Simulation summary

Task: estimate the BEEF-vdW on rescaled rev-vdW-DF2 geometries result for F absorbed interstitially beneath the Ni-terminated (100) surface of δ-phase Ni2Si (in the b < a < c setting, F surface density 1.9 atoms/nm², most stable site in the first 2.15 Å below the surface) (remark: the same calculation in rev-vdW-DF2 missed its lab check on pure metals; the clean slab may be magnetic).
Answer: absorption energy of fluorine with respect to gaseous HF minus half a molecule of H2 (negative values are exothermic) 2.54 eV